Computed values

We ran DD-PBE0 on HSE06 geometries on Os at a substitutional site in carbon [Fd3̄m] (charge +1, spin 1/2, about D2d symmetry, nucleus: C with 4 C at 1.53 to 1.55 Å, 3.93 Å from the atom with the most spin, mean of 4 alike) and found that its isotropic ¹³C hyperfine coupling constant is 4.48 MHz, its dipolar part of the ¹³C hyperfine interaction, (A∥ − A_iso)/2 is 1.12 MHz and its Voronoi atomic spin population ρ is 0.007 electrons.
When a Re substitutional on Si in 4H-carborundum (4H polytype, charge +1, spin 1, on the quasi-cubic site of Si, about C3v symmetry, nucleus: C with 3 Si at 1.90 to 1.91 Å and 1 Re at 1.99 Å, 1.99 Å from the atom with the most spin) is calculated with DD-PBE0 on HSE06 geometries, the isotropic ¹³C hyperfine coupling constant is -13.1 MHz, the dipolar part of the ¹³C hyperfine interaction, (A∥ − A_iso)/2 is -0.94 MHz and the Voronoi atomic spin population ρ is 0.056 electrons.
We ran r2SCAN on HSE06 geometries on a C substitutional on O in cassiterite (stannic oxide) (charge +3, spin 1/2, about C1 symmetry, nucleus: C with 2 O at 1.37 to 1.38 Å and 1 Sn at 2.18 Å, part of the defect and with the most spin) (remark: this charge is never the stable one; a lower, rearranged state exists; in a test radical the isotropic part was over 25% off the all-electron value) and found that its isotropic ¹³C hyperfine coupling constant is 146 MHz and its dipolar part of the ¹³C hyperfine interaction, (A∥ − A_iso)/2 is 53.9 MHz.
When the complex formed by a Ca substitutional on Al and a C substitutional on Al in alpha-aluminium oxide (charge -1, spin 1/2, about C1 symmetry, nucleus: C with 3 O at 1.34 to 1.43 Å, part of the defect and with the most spin) is calculated with PBEsol on HSE06 geometries, the isotropic ¹³C hyperfine coupling constant is 641 MHz, the dipolar part of the ¹³C hyperfine interaction, (A∥ − A_iso)/2 is 68.7 MHz and the Voronoi atomic spin population ρ is 0.653 electrons.